We ran DFT-r2SCAN on YbAlSi (P-6m2) and found that its density is 6.16 g/cm³, its cohesive energy is 3.97 eV/atom and its states at Fermi level is 0.525 per eV per atom.